First-principles data

- La$_7$Mg in Fm-3m: r2SCAN meta-GGA bulk modulus B 26 GPa
- HfNbSb in I4/mmm: r2SCAN meta-GGA bulk modulus B 135 GPa
- tantalum dihydride (TaH$_2$) in Fm-3m: r2SCAN meta-GGA bulk modulus B 209 GPa
- La3TiSb5 in P63/mcm: r2SCAN+rVV10 bulk modulus B 65 GPa
- ZrInBi in I4/mmm: r2SCAN+rVV10 bulk modulus B 74 GPa
- TiPdAs in P-62m: r2SCAN meta-GGA bulk modulus B 151 GPa
- C$_{14}$H$_{10}$CoN$_6$O$_4$ in Cc: r2SCAN+rVV10 bulk modulus B 20 GPa
- Sr$_2$Pd$_4$AgGa$_3$ in P-4m2: r2SCAN meta-GGA bulk modulus B 86 GPa